According to r2SCAN meta-GGA, an unsaturated Si bond with three Si back-bonds near the SiO$_{2}$/Si$_{0.75}$Ge$_{0.25}$(001) interface, Si$_{0.75}$Ge$_{0.25}$ being strained to Si (0.8 Å into the Si0.75Ge0.25 from interface 2, total charge +1, reaction: Si-H → H in one of that atom's back bonds) (remark: one path at one site in one model; the products have a lower arrangement; the same calculation in HSE06 missed its lab check) has a relative energy of the final state, referenced to the neutral passivated site and a Si$_{0.75}$Ge$_{0.25}$ VBM hole of 1.81 eV.